First-principles data

Compound	System	Functional	Remark	EB(Mo 3d5/2) (EF = 0, calibrated to one experimental line) [eV]	Mo 3d5/2 core-level shift with respect to the substrate line [eV]	Initial-state term of ΔEB(Mo 3d5/2) relative to the substrate line [eV]	Mo 3d5/2 core-level shift from the substrate line (final-state part only) [eV]
bare Mo(110)	surface Mo atom (bonded to H and 10 Mo; level with the adsorbate-free surface's top heavy atom; one of 2 alike) beside reacted PhSH (split into C6H5S (on Mo) and H (on Mo)), coverage 0.89 per nm²	r²SCAN ΔSCF on r²SCAN+rVV10 geometries	its lab check passed, but had no case like this; other products may be lower	227.75	-0.15	-0.03	-0.12